Simulation summary

- CaSi2 (R-3m), 0.2 at.% excess Si: RPBE + dilute-defect thermodynamics (remark: the same calculation in r2SCAN missed its lab check on diffusion in compounds; a lower path may exist; may not be converged with the cell's size) effective activation energy at 300 °C of diffusion by the Ca antisite-vacancy pair, formation plus migration (along c) 8.06 eV